Q: What does MACE-MPA-0 (machine-learned potential) give for Nb2YB6 [P6/mmm]?
A: The elastic stiffness constant C44 is 220.9 GPa, the Poisson's ratio (Voigt–Reuss–Hill average) is 0.194, the polycrystalline longitudinal sound velocity is 9.251 km s⁻¹, the aggregate shear-wave velocity VS is 5.699 km s⁻¹ and the Debye temperature ΘD from the average sound velocity is 863.6 K.

Task: estimate the SevenNet-l3i5 (machine-learned potential) result for MgLu3Y2 [P4/mmm].
Answer: elastic stiffness constant C44 20.55 GPa, Poisson's ratio (Voigt–Reuss–Hill average) 0.350, polycrystalline longitudinal sound velocity 3.141 km s⁻¹, aggregate shear-wave velocity VS 1.507 km s⁻¹ and Debye temperature ΘD from the average sound velocity 163.4 K